Calculated properties

We ran PBEsol ΔSCF on r²SCAN+rVV10 geometries on a surface O atom (bonded to Ti, and to Ta of the adsorbate; accepting an H bond from O; 0.1 Å above the adsorbate-free surface's top heavy atom) beside the adsorbed product of the step O-H* + Ta(NMe2)5 → O-Ta(NMe2)4* + HNMe2 on TiO$_{2}$(001) (anatase, hydroxylated, terminal OH at 4.7 nm⁻²) (0.78 nm⁻² coverage) (remark: its lab check passed, but had no case like this; the real surface's full reconstruction is left out; the product may have lower forms) and found that its core-level O 1s binding energy (from the vacuum level of the adsorbate-free surface, calibrated to one measured line) is 535.58 eV and its core-level O 1s binding-energy shift (relative to the substrate's own line) is -0.11 eV. We ran r²SCAN ΔSCF on r²SCAN+rVV10 geometries on a surface O atom (bonded to H and 3 Al; donating an H bond to Br; 0.1 Å above the adsorbate-free surface's top heavy atom) beside reacted HBr (split into Br (on Al) and H (on O)) on Al$_{2}$O$_{3}$(1$\bar{1}$02) (α phase, clean surface) (0.82 nm⁻² coverage) (remark: its lab check passed, but had no case like this; other products may be lower) and found that its core-level O 1s binding energy (from the vacuum level of the adsorbate-free surface, calibrated to one measured line) is 537.70 eV, its core-level O 1s binding-energy shift (relative to the substrate's own line) is 1.69 eV, its initial-state part of the O 1s shift (relative to the substrate's own line) is 1.32 eV and its final-state (screening) part of the O 1s shift (relative to the substrate's own line) is 0.37 eV.